Computed values

FeIn3 (P42/mnm), on the lattice of RuIn3 by mBEEF -> density of states within about 0.4 eV of the Fermi energy 0.458 states/eV per atom, spin polarisation in the vicinity of the Fermi level -0.49 %, largest single-site spin moment (m_max) 2.363 μ_B
Te2As2Se (R-3m) by MGGAC (remark: doubtful) -> hole effective mass mh* harmonically averaged over directions 0.262 m_0
Ag2TiZrSi4 (P4mm) by vdW-DF3-opt2 -> calculated bandgap 0.00 eV
TiHf3CN3 (I4mm) by DFT-PBEsol -> elastic stiffness c33 562.0 GPa, elastic stiffness c44 159.4 GPa, polycrystalline Poisson's ratio ν (Hill average) 0.219, speed of sound (longitudinal, polycrystalline) 6.628 km/s, isotropic aggregate VS 3.976 km/s, Debye characteristic temperature from elastic data 585.7 K
MoFe3La2C4 (C222) by DFT (r2SCAN) -> average nearest-neighbor distance around Mo (CN = 4) 2.081 angstrom
La6Al2O (Fm-3m) by TM -> volume per atom 27.9 A^3/atom
Ag5Pd (Cmmm), +0.8% (100) biaxial strain by optB88-vdW -> density of states within about 0.2 eV of the Fermi energy 0.261 states/eV per atom
InAgSb (P4/nmm) by OFR2 -> density of states within about 0.2 eV of the Fermi energy 0.422 states/eV per atom